Simulation summary

formula & system & method & remark & result \\
\hline
elementary step SiH3Cl* → SiH2Cl* + H* on NiSi(111) (Ni/Si termination, Cl precoverage 6.9 nm⁻²) & surface cell area 1.16 nm² & rev-vdW-DF2 & this method missed its lab check on clean surfaces' barriers; any barrier to entering the layer is left out & energy of the transition state relative to the gas-phase reactant 0.25 eV \\
elemental silicon-I & selenium-indium pair (Se_Si–In_Si), charge 0, spin 1/2, about C3v symmetry, nucleus: Si with 4 Si at 2.36 Å, 4.49 Å from the atom with the most spin, mean of 3 alike & HSE06 & probably depends on the cell's size; the isotropic part lacks core polarization & isotropic ²⁹Si hyperfine coupling a -9.21 MHz; axial ²⁹Si hyperfine coupling b (A∥ = a + 2b) 0.05 MHz \\
gaseous OsCl4 & name: osmium tetrachloride & binary-encounter-Bethe (BEB) theory on G0W0 levels//ωB97X-D3(BJ) & not checked against measurements; a ground state's spin is unsure & total electron-impact ionization cross section at 100 eV 18.2 Å²; total electron-impact ionization cross section at 200 eV 14.2 Å²; total electron-impact ionization cross section at 500 eV 8.19 Å²; total electron-impact ionization cross section at 1000 eV 4.93 Å² \\
gas-phase silylation Sc(Me-amd)Cp2 + SiH4 → Sc(SiH3)Cp2 + HMe-amd & HMe-amd: N,N'-dimethylacetamidine, Me-amd: N,N'-dimethylacetamidinate & PW6B95-D3(BJ)//ωB97X-D3(BJ) & not checked against measurements & reaction enthalpy at 298 K 176.0 kJ/mol \\
surface step Al(C2H5)Cl* → AlCl* + C2H5* on aluminum/copper-terminated η2-CuAl(001), cell axes b < c < a & - & r2SCAN+rVV10//rev-vdW-DF2 & this method puts whole depositions too far uphill & reaction energy (each species adsorbed separately) 0.13 eV \\
otherwise uncovered (10-10) surface of AlN & reaction SiH4(g) + NH2* → NH(SiH3)* + H2(g) (exchange with a surface group; the two bonds swap partners) at a surface Al atom, co-adsorbed H on an adjacent N, slab supercell with 1.23 nm² surface area per side & HSE06-D3(BJ)//r2SCAN+rVV10 & not checked against measurements; other bonds change too & reaction energy (from the separated reactants to the separated products) -0.95 eV; reaction energy (from the separated reactants to the adsorbed products, before desorption) -1.25 eV; desorption energy of the gaseous product 0.30 eV \\
zincite (zinc monoxide) & interstitial nitrogen atom, q = 0, S = 1/2, approximate Cs symmetry & HSE06 & - & net spin on all the N atoms 0.75 electrons; net spin on all the O atoms 0.21 electrons; net spin on all the Zn atoms 0.04 electrons \\
one Ti atom on free-standing monolayer 1H-WS2 with a vacancy of one W and all its six S neighbours & - & r2SCAN+rVV10 & not checked against measurements; the empty opening is metastable; leaving the opening costs more & barrier to pass through the sheet from its deepest site 0.17 eV \\
amorphous Si:H at 10 at.% H concentration (cell composition H12Si108) & reaction Si-H + HCl → Si-Cl + H2 of one molecule with one Si-H bond, arithmetic mean across 3 typical bonds & r2SCAN+rVV10 & this method missed its lab check on reaction energies; a learned potential made the glass; some cells of the glass have a lower form & reaction energy (from the free gas and the empty glass, with the by-product removed to the gas, negative if favourable) -0.30 eV \\
amorphous ternary oxide containing indium and gallium in a mole ratio of 1 to 2 & Ga atom (with a share of the trapped electrons; neighbours O at 1.84, 1.89 and 1.94 Å; nearest metal In at 2.55 Å; 1.39 Å from the defect) at an O vacancy (charge 0; the missing O was bonded to 2 In and 1 Ga; nearest metals Ga at 1.4 Å, In at 2.1 Å, In at 2.5 Å, Ga at 2.9 Å and Ga at 3.3 Å) & HSE06 ΔSCF on r2SCAN geometries & not checked against measurements; a learned potential made the glass & core-level Ga 2p binding-energy shift (relative to its element's mean in the defect-free film) -0.51 eV \\
intermediate in the aqueous cleavage of the Si-O bond of Si(OH)3-OB(OH)2 (a cluster model of borosilicate glass) by water (helped by NH3) & 3 further explicit waters, etchant at 1 mol/L, associative path; at this point: adduct & B3LYP-D4/C-PCM & - & Si-O distance (bond to the leaving group) 1.812 Å \\
Mg-for-S substitution in a freestanding 2H-phase MoS2 monolayer & - & r2SCAN+rVV10+SOC & such values missed their lab check & transition level above valence band (0/-1) 1.63 eV; transition level below conduction band (0/-1) 0.10 eV; transition level relative to the vacuum level (0/-1) -4.49 eV \\